Computed values

## clean AlN(10-10) surface, ordered monolayer of the thiol C6H5F9S (R-SH → RS* + H*, R = 1H,1H,2H,2H-perfluorohexyl, H* on a surface anion)
r2SCAN+rVV10 on rev-vdW-DF2 geometries results
remark: not checked against measurements; a small difference, which magnifies errors
reaction energy ΔE_r per molecule inserted into the monolayer (from 2.16 to 2.59 molecules/nm², negative if downhill): -3.7 eV
reaction energy ΔE_r per molecule inserted into the monolayer (from 2.59 to 3.24 molecules/nm², negative if downhill): -3.7 eV

## clean RuAl(110) surface, ordered monolayer of the thiol C6HF5S (R-SH → RS* + ½ H2, R = pentafluorophenyl)
rev-vdW-DF2 results
remark: not checked against measurements; r2SCAN+rVV10's magnetism here may be an artefact; a small difference, which magnifies errors; at one density or more, a packing with broken molecules is lower, so the layer may not last
reaction energy ΔE_r per molecule inserted into the monolayer (from 2.66 to 3.19 molecules/nm², negative if downhill): -1.9 eV
reaction energy ΔE_r per molecule inserted into the monolayer (from 3.19 to 3.99 molecules/nm², negative if downhill): -1.9 eV

## Si(111), with one OH on each top Si atom, ordered monolayer of the silanetriol C4H12O3Si (O-H* + R-Si(OH)3 → O-Si(OH)2R* + H2O, R = butyl)
optB88-vdW on rev-vdW-DF2 geometries results
remark: not checked against measurements; the silanes aren't cross-linked; a small difference, which magnifies errors
reaction energy ΔE_r per molecule inserted into the monolayer (from 3.13 to 3.91 molecules/nm², negative if downhill): -1.2 eV

## bare rutile GeO2(110), ordered monolayer of the phosphonic acid C4H11O3P (R-PO(OH)2 → RPO3H* + H*, R = butyl, H* on a surface anion)
r2SCAN+rVV10 on rev-vdW-DF2 geometries results
remark: not checked against measurements; sensitive to the slab's thickness; a small difference, which magnifies errors; at one density or more, a proton has passed between the heads, so the equation gives their average form
reaction energy ΔE_r per molecule inserted into the monolayer (from 2.80 to 3.74 molecules/nm², negative if downhill): -1.7 eV

## (111) face of bare platinum, ordered monolayer of the alkyne C6H10 (R-C≡CH → RCC* + ½ H2, R = butyl)
optB88-vdW on rev-vdW-DF2 geometries results
remark: not checked against measurements; a small difference, which magnifies errors; at one density or more, includes a rearrangement of the surface
reaction energy ΔE_r per molecule inserted into the monolayer (from 3.75 to 4.28 molecules/nm², negative if downhill): -1.7 eV
reaction energy ΔE_r per molecule inserted into the monolayer (from 4.28 to 5.00 molecules/nm², negative if downhill): -1.4 eV

## bare Al(111), ordered monolayer of the phosphonic acid C12H27O3P (R-PO(OH)2 → RPO3* + H2, R = dodecyl)
rev-vdW-DF2 results
remark: not checked against measurements; a thicker slab binds a little more weakly; a small difference, which magnifies errors; at one density or more, the molecules pull a cation off the surface, and may etch it
reaction energy ΔE_r per molecule inserted into the monolayer (from 4.15 to 4.84 molecules/nm², negative if downhill): -8.9 eV

## pristine m-ZrO2(001), ordered monolayer of the alcohol C10H5F17O (R-OH → RO* + H*, R = 1H,1H,2H,2H-perfluorodecyl, H* on a surface anion)
BEEF-vdW on rev-vdW-DF2 geometries results
remark: not checked against measurements; the surface may rebuild to a lower form; a small difference, which magnifies errors; at one density or more, the reference surface relaxed to a lower form
reaction energy ΔE_r per molecule inserted into the monolayer (from 1.86 to 2.48 molecules/nm², negative if downhill): -1.5 eV

## (0001) face of bare ruthenium, ordered monolayer of the phosphonic acid C12H11O3P (R-PO(OH)2 → RPO3H* + ½ H2, R = biphenyl-4-yl)
BEEF-vdW on rev-vdW-DF2 geometries results
remark: not checked against measurements; a small difference, which magnifies errors
reaction energy ΔE_r per molecule inserted into the monolayer (from 3.97 to 4.54 molecules/nm², negative if downhill): 0.1 eV

## clean GaN(10-10) surface, ordered monolayer of the phosphonic acid C12H24F3O3P (R-PO(OH)2 → RPO3H* + H*, R = 12,12,12-trifluorododecyl, H* on a surface anion)
optB88-vdW on rev-vdW-DF2 geometries results
remark: not checked against measurements; a small difference, which magnifies errors; at one density or more, protons moved, so the layer isn't quite the equation's product
reaction energy ΔE_r per molecule inserted into the monolayer (from 2.43 to 3.04 molecules/nm², negative if downhill): -6.9 eV
reaction energy ΔE_r per molecule inserted into the monolayer (from 3.04 to 4.06 molecules/nm², negative if downhill): -3.2 eV

## 4H-SiC(0001) slab whose top Si atoms each carry one OH, ordered monolayer of the silanetriol C6H7F9O3Si (O-H* + R-Si(OH)3 → O-Si(OH)2R* + H2O, R = 1H,1H,2H,2H-perfluorohexyl)
rev-vdW-DF2 results
remark: not checked against measurements; on the hexagonally stacked one of this polytype's two terraces; the silanes aren't cross-linked; a small difference, which magnifies errors
reaction energy ΔE_r per molecule inserted into the monolayer (from 2.44 to 3.05 molecules/nm², negative if downhill): -1.1 eV
reaction energy ΔE_r per molecule inserted into the monolayer (from 3.05 to 3.49 molecules/nm², negative if downhill): -0.6 eV

## (111) face of bare iridium, ordered monolayer of the phosphonic acid C6H7O3P (R-PO(OH)2 → RPO3* + H2, R = phenyl)
optB88-vdW on rev-vdW-DF2 geometries results
remark: not checked against measurements; a thicker slab probably binds a little more strongly; a small difference, which magnifies errors
reaction energy ΔE_r per molecule inserted into the monolayer (from 3.93 to 4.49 molecules/nm², negative if downhill): -1.8 eV
reaction energy ΔE_r per molecule inserted into the monolayer (from 4.49 to 5.24 molecules/nm², negative if downhill): -1.9 eV

## (111) face of bare gold, ordered monolayer of the sulfonic acid C12H26O3S (R-SO3H → RSO3* + ½ H2, R = dodecyl)
BEEF-vdW on rev-vdW-DF2 geometries results
remark: not checked against measurements; without the herringbone reconstruction; a small difference, which magnifies errors
reaction energy ΔE_r per molecule inserted into the monolayer (from 3.43 to 3.92 molecules/nm², negative if downhill): 0.3 eV
reaction energy ΔE_r per molecule inserted into the monolayer (from 3.92 to 4.58 molecules/nm², negative if downhill): -1.0 eV

## bare Re(0001), ordered monolayer of the amine C10H6F17N (R-NH2 → RNH2*, R = 1H,1H,2H,2H-perfluorodecyl)
BEEF-vdW on rev-vdW-DF2 geometries results
remark: not checked against measurements; a small difference, which magnifies errors
reaction energy ΔE_r per molecule inserted into the monolayer (from 2.54 to 3.05 molecules/nm², negative if downhill): 0.0 eV
reaction energy ΔE_r per molecule inserted into the monolayer (from 3.05 to 3.81 molecules/nm², negative if downhill): -2.1 eV

## bare wurtzite ZnO(10-10), ordered monolayer of the carboxylic acid C12H25NO2 (R-COOH → RCOO* + H*, R = 11-aminoundecyl, H* on a surface anion)
rev-vdW-DF2 results
remark: not checked against measurements; a small difference, which magnifies errors
reaction energy ΔE_r per molecule inserted into the monolayer (from 2.98 to 3.98 molecules/nm², negative if downhill): -2.1 eV
reaction energy ΔE_r per molecule inserted into the monolayer (from 3.98 to 4.47 molecules/nm², negative if downhill): -2.7 eV

## clean MgO(100) surface, ordered monolayer of the phosphonic acid C12H27O3P (R-PO(OH)2 → RPO3H* + H*, R = dodecyl, H* on a surface anion)
rev-vdW-DF2 results
remark: not checked against measurements; a small difference, which magnifies errors; at one density or more, protons moved, so the layer isn't quite the equation's product; at one density or more, the molecules pull a cation off the surface, and may etch it
reaction energy ΔE_r per molecule inserted into the monolayer (from 3.79 to 4.55 molecules/nm², negative if downhill): -5.4 eV

## bare rutile SnO2(110), ordered monolayer of the sulfonic acid C6H6O3S (R-SO3H → RSO3* + H*, R = phenyl, H* on a surface anion)
rev-vdW-DF2 results
remark: not checked against measurements; sensitive to the slab's thickness; a small difference, which magnifies errors
reaction energy ΔE_r per molecule inserted into the monolayer (from 2.33 to 3.11 molecules/nm², negative if downhill): -2.0 eV